DFT results

| Compound | Symmetry | System | Functional | Remark | Result | experimental value |
|---|---|---|---|---|---|---|
| BaHfSi3O9 | P-6c2 | - | BLYP | - | enthalpy of formation -3.14 eV per atom | - |
| pyrochlore Y2Ge2O7 | Fd-3m | +2.4% uniaxial strain along [111] | GGA-PBE | - | conduction-band effective mass 0.31 m₀ | - |
| Ca2BiNbO6 | Pmm2 | - | DFT-LDA | - | theoretical direct band gap 1.898 eV | - |
| zinc-blende GaAs | - | - | PBE+D3 | - | polycrystalline shear modulus in the Voigt-Reuss-Hill approximation 41.20 GPa; E_VRH 102.0 GPa; elastic stiffness constant C11 102.8 GPa; elastic stiffness constant C12 45.97 GPa; elastic stiffness constant C44 52.84 GPa | shear modulus = 47 GPa (polycrystal, 298 K), Young's modulus = 120 GPa (zincblende), C11 = 122.1 GPa (298 K), C12 = 54 GPa (zincblende, 298 K), C44 = 59.5 GPa (zinc blende, single crystal, 300 K) |
| KNb4O5F | P4/mmm | +5.4% shear deformation between [100] and [001] | GGA-PBEsol | - | average DOS within approximately ±0.4 eV of the Fermi level 0.240 states/eV per atom; strain-induced change in total energy 6.598 meV per atom; tangential stress 3.035 GPa | - |
| laitakarite (Bi4Se3) | - | under biaxial strain of +1.6% in the (0001) plane | optB88-vdW | - | strain-induced change in total energy 3.239 meV per atom; direction-averaged in-plane stress σip (positive for tension) 1.000 GPa | - |
| CoAl7 | P-6m2 | - | GGA-PBEsol | - | magnetization M 0.04 μB/atom | - |
| Zr3Ge3N8 | R3 | under biaxial strain of -1% in the (0001) plane | r²SCAN | doubtful | conduction-band effective mass 1.80 m₀ | - |
| GeSi7C4 | P3m1 | - | PET-MAD-S 1.6 (machine-learned potential) | doubtful: it includes the strain energy of another functional's geometry | enthalpy of formation 0.14 eV per atom | - |
| Co2PtAl | Pmmm | under biaxial strain of -1.6% in the (100) plane | MACE-MPA-0 (machine-learned potential) | - | strain-induced change in total energy 8.552 meV per atom; direction-averaged in-plane stress σip (positive for tension) -6.740 GPa | - |
| TaSnS4 | - | ultrathin sheet | PW91 | doubtful | average DOS within approximately ±0.2 eV of the Fermi level 0.216 states/eV per atom | - |
| Sn2SSe3 | P3m1 | - | HSE03 | - | theoretical direct band gap 1.434 eV | - |
| WMo3O12 | - | ultrathin sheet | HSE06@PBE | - | theoretical band gap 2.93 eV | - |
| La2Ir2Ga3Sb3 | Cm | +2% biaxial strain parallel to (001), zero out-of-plane strain | GGA-PBE | - | average DOS within approximately ±0.2 eV of the Fermi level 0.362 states/eV per atom; strain-induced change in total energy 9.947 meV per atom; direction-averaged in-plane stress σip (positive for tension) 3.442 GPa | - |
| Zr3HfO8 | P4/mmm | 1.5 GPa | r²SCAN+SOC | - | theoretical direct band gap 3.936 eV | - |
| HfTiMoN3 | P3m1 | - | PET-OMat-S (machine-learned potential) | - | elastic stiffness constant C44 166.8 GPa; isotropic Poisson ratio (VRH) 0.345; longitudinal wave speed cL in a polycrystal 6.196 km s⁻¹; aggregate shear-wave velocity VS 3.015 km s⁻¹; Debye characteristic temperature from elastic data 460.3 K | - |